{"formula": "(V_O + N) near the interface of β-Ga2O3(-201) with overlying amorphous Al2O3", "case": "1.1 Å into the amorphous Al2O3 from interface 1", "xc": "TASK", "remark": "one site in one model; shallow levels aren't counted", "stable charge with the Fermi level at the VBM of β-Ga2O3 [e]": 2, "stable charge with the Fermi level at the CBM of β-Ga2O3 [e]": -1}